formula, system, functional, remark, "core-level O 1s binding energy (from the vacuum level of the adsorbate-free surface, calibrated to one measured line) [eV]", core-level O 1s binding-energy shift (relative to the substrate's own line) [eV], initial-state part of the O 1s shift (relative to the substrate's own line) [eV], final-state (screening) part of the O 1s shift (relative to the substrate's own line) [eV]
α-cristobalite SiO2(101) surface with 4.9 single silanol groups per nm², "O atom (in C2H7O3Si; bonded to H and Si; accepting an H bond from O, donating an H bond to O) of the adsorbed product of the step O-Si(nPr)(OMe)2* + H2O → O-Si(OH)(OMe)2* + C3H8 (earlier: Si(nPr)(OMe)3 binds at O-H and loses OMe as MeOH), at a coverage of 0.61/nm²", r2SCAN ΔSCF on r2SCAN+rVV10 geometries, "its lab check passed, but had no case like this; the product may have lower forms", 538.51, 0.54, 0.08, 0.46